At the DFT (r2SCAN) level, anatase HfO2 (I41/amd) shows a calculated band-gap energy of 5.0 eV. When HfO2 (phase not stated) is measured, the band gap is 5.5 eV.
At the DFT (r2SCAN) level, YNiBi (P4/nmm) shows a magnetic moment of 0.0 μ_B/atom.
At the r2SCAN+rVV10 level, trigonal MgAuScSiS4 (P3m1) shows a calculated E_g^dir of 0.31 eV.
At the DFT (r2SCAN) level, tetragonal NdMn2SnSi (I4mm) shows a volumetric mass density of 6.51 g cm⁻³, an energy above the lowest-energy combination of other phases of 81 meV atom⁻¹ and a DOS at the Fermi level of 0.50 per eV per atom.
At the DFT (r2SCAN) level, orthorhombic Ta2VN5 (Cmc21) shows an atomic volume of 12 Å³ per atom.
According to DFT (r2SCAN), the (1 0 1) face of tetragonal RuCuZn2 (I4/mmm) has a surface formation energy of 1.8 J/m^2.
At the DFT (r2SCAN) level, monoclinic ScIn3O6 (P2/c) shows a volumetric mass density of 6.29 g cm⁻³, an energy above the lowest-energy combination of other phases of 14 meV atom⁻¹ and a cohesive energy (E_coh) of 5.17 eV per atom.
At the DFT (r2SCAN) level, monoclinic La2Fe3Sn5 (P2) (remark: the magnetic order is undecided) shows a magnetic moment of 0.8 μ_B/atom.
According to r2SCAN+rVV10, TaPd2Se4 (Fd-3m) has a volumetric mass density of 7.80 g cm⁻³, an energy above the lowest-energy combination of other phases of 293 meV atom⁻¹, a cohesive energy (E_coh) of 4.37 eV per atom and a DOS at the Fermi level of 0.46 per eV per atom.
According to DFT (r2SCAN), cubic PtSi3 (Im-3) has a volumetric mass density of 6.38 g cm⁻³, an energy above the lowest-energy combination of other phases of 205 meV atom⁻¹, a cohesive energy (E_coh) of 5.06 eV per atom and a DOS at the Fermi level of 0.54 per eV per atom.
At the r2SCAN+rVV10 level, TiV2S7 (P21/m) (remark: the magnetic order is undecided) shows a magnetic moment of 0.2 μ_B/atom.
At the hybrid DFT (HSE06) level, monoclinic Cu2Ge3O8 (C2/m) (remark: the magnetic order is undecided) shows a magnetic moment of 0.0 μ_B/atom.